Calculated properties

PBEsol run on Pd3Au2AgSn6 in C2/m, (100) surface, 19.8 Å film finished: D(E) averaged from about 0.2 eV below to about 0.2 eV above EF = 0.368 states/eV per atom
r2SCAN run on La₂Sb in Pnma, No. 62, (010)-oriented surface, 10.1 Å film finished: D(E) averaged from about 0.2 eV below to about 0.2 eV above EF = 1.214 states/eV per atom
PBEsol run on InSrBa₂ in I4̄, No. 82, (110)-oriented surface, 10.0 Å film finished: D(E) averaged from about 0.2 eV below to about 0.2 eV above EF = 1.406 states/eV per atom
HSEsol run on Co₂RhNb₂ in P4/mbm, No. 127, (100)-oriented surface, 13.5 Å film finished: D(E) averaged from about 0.2 eV below to about 0.2 eV above EF = 0.564 states/eV per atom
r²SCAN+SOC run on Cu₆Ag in Immm, No. 71, (110)-oriented surface, 4.2 Å film (remark: doubtful) finished: D(E) averaged from about 0.2 eV below to about 0.2 eV above EF = 0.341 states/eV per atom
HSE06 run on Fe4Co3 in I4/mmm, (100) surface, 4.2 Å film (remark: doubtful: the cells may be in different spin or electronic states, so their differences needn't come from the stated change) finished: D(E) averaged from about 0.2 eV below to about 0.2 eV above EF = 0.232 states/eV per atom, spin polarization ratio near the Fermi energy = 3.28 %, highest spin moment of any atom = 3.463 μB
r2SCAN run on Ru₃Ta, slab model of the (0001) surface, about 9 Å thick finished: D(E) averaged from about 0.2 eV below to about 0.2 eV above EF = 0.843 states/eV per atom
r2SCAN run on GaIn₂P₂As in P3̄m1, No. 164 finished: D(E) averaged from about 0.2 eV below to about 0.2 eV above EF = 0.458 states/eV per atom
PBEsol run on NbHf₃VC₅, slab model of the (010) surface, about 9 Å thick (on the ordered crystal's own axes), with Ti for the outermost Nb finished: D(E) averaged from about 0.2 eV below to about 0.2 eV above EF = 0.315 states/eV per atom
BEEF-vdW run on Cu₅Mg in R32, No. 155 finished: D(E) averaged from about 0.2 eV below to about 0.2 eV above EF = 0.292 states/eV per atom
r²SCAN-L run on Ni₃CoFe₂ in P3̄m1, No. 164, (101̄0)-oriented surface, 8.5 Å film finished: D(E) averaged from about 0.2 eV below to about 0.2 eV above EF = 1.045 states/eV per atom, spin polarization ratio near the Fermi energy = -71.67 %, highest spin moment of any atom = 2.898 μB
r2SCAN run on Zr2TiN2 in C2/m, (100) surface, 9.2 Å film finished: D(E) averaged from about 0.2 eV below to about 0.2 eV above EF = 0.807 states/eV per atom
PBEsol run on Fe₄ScSi₂ in P4₂/mnm, No. 136, (001)-oriented surface, 7.4 Å film finished: D(E) averaged from about 0.2 eV below to about 0.2 eV above EF = 0.881 states/eV per atom, spin polarization ratio near the Fermi energy = -8.61 %, highest spin moment of any atom = 2.030 μB
r2SCAN run on Mo₄WNb₂ in Fmm2, No. 42, (100)-oriented surface, 6.3 Å film finished: D(E) averaged from about 0.2 eV below to about 0.2 eV above EF = 1.053 states/eV per atom
rVV10 run on TaTi2Sn2Se10 in C2/m, sheet, 2 layers (remark: doubtful: the cells may differ in a second way, such as a distortion that only some of them made, so their differences needn't come from the stated change) finished: D(E) averaged from about 0.2 eV below to about 0.2 eV above EF = 0.306 states/eV per atom
HISS run on NiPt₃W in C2/c, No. 15 finished: D(E) averaged from about 0.2 eV below to about 0.2 eV above EF = 0.467 states/eV per atom
HSE06 run on rutile VO2 in P42/mnm, (110) surface, 9.6 Å film finished: D(E) averaged from about 0.2 eV below to about 0.2 eV above EF = 0.064 states/eV per atom, spin polarization ratio near the Fermi energy = 100 %, highest spin moment of any atom = 1.352 μB
r²SCAN+SOC run on SnTa₅ in Cmmm, No. 65 finished: D(E) averaged from about 0.2 eV below to about 0.2 eV above EF = 0.651 states/eV per atom
PBEsol run on Pt₃Co in Pmmm, No. 47 finished: D(E) averaged from about 0.2 eV below to about 0.2 eV above EF = 1.220 states/eV per atom, average vF = 3.256 10⁵ m/s, spin polarization ratio near the Fermi energy = -18.79 %, highest spin moment of any atom = 1.978 μB [lab value: Pt3Co (L1_2 ordered, Pm-3m): ordered moment 1.64 μB (for Co, bulk, chemically ordered, polarized neutron scattering)]
r2SCAN run on Bi₂MnTi₄ in I4/mcm, No. 140, (100)-oriented surface, 10.4 Å film finished: D(E) averaged from about 0.2 eV below to about 0.2 eV above EF = 0.509 states/eV per atom, spin polarization ratio near the Fermi energy = 28.51 %, highest spin moment of any atom = 1.427 μB
HSE03 run on Y3Ag2In in P4/mmm, (110) surface, 10.2 Å film finished: D(E) averaged from about 0.2 eV below to about 0.2 eV above EF = 0.721 states/eV per atom
r²SCAN+D3(BJ) run on Al₂BAs₃, slab model of the (010) surface, about 11 Å thick (on the ordered crystal's own axes), with Sb for the outermost As finished: D(E) averaged from about 0.2 eV below to about 0.2 eV above EF = 0.148 states/eV per atom
r²SCAN+SOC run on NbTiCN in I4₁md, No. 109 finished: D(E) averaged from about 0.2 eV below to about 0.2 eV above EF = 0.331 states/eV per atom
LDA run on Pt7Ag5 in C2/m, (001) surface, 20.6 Å film finished: D(E) averaged from about 0.2 eV below to about 0.2 eV above EF = 0.670 states/eV per atom
vdW-DF3-opt2 run on Pd₂Ti, slab model of the (001) surface, about 9 Å thick, with Au for the outermost Pd finished: D(E) averaged from about 0.2 eV below to about 0.2 eV above EF = 0.968 states/eV per atom
r²SCAN+rVV10 run on Ni₃IrB₂ in C2/m, No. 12, (001)-oriented surface, 12.0 Å film finished: D(E) averaged from about 0.2 eV below to about 0.2 eV above EF = 0.550 states/eV per atom
r²SCAN+SOC run on CaPt4Ge2 in P42/mnm, (001) surface, 5.9 Å film finished: D(E) averaged from about 0.2 eV below to about 0.2 eV above EF = 0.374 states/eV per atom
vdW-DF3-opt1 run on Ag₂FeLa₅, slab model of the (010) surface, about 12 Å thick (on the ordered crystal's own axes) finished: D(E) averaged from about 0.2 eV below to about 0.2 eV above EF = 0.985 states/eV per atom
r²SCAN+rVV10 run on Ca2NiCuSn4 in Amm2 finished: D(E) averaged from about 0.2 eV below to about 0.2 eV above EF = 0.354 states/eV per atom
AM05 run on InMnNi₂ in Fm3̄m, No. 225, (110)-oriented surface, 4.2 Å film finished: D(E) averaged from about 0.2 eV below to about 0.2 eV above EF = 0.704 states/eV per atom, spin polarization ratio near the Fermi energy = -9.91 %, highest spin moment of any atom = 3.820 μB
PBEsol run on BaMgAuZn in R3m, (11-20) surface, 7.0 Å film (remark: doubtful) finished: D(E) averaged from about 0.2 eV below to about 0.2 eV above EF = 0.619 states/eV per atom
PBEsol run on NiPdCo₂ in P6̄m2, No. 187, (112̄0)-oriented surface, 6.4 Å film finished: D(E) averaged from about 0.2 eV below to about 0.2 eV above EF = 1.226 states/eV per atom, spin polarization ratio near the Fermi energy = -73.05 %, highest spin moment of any atom = 1.969 μB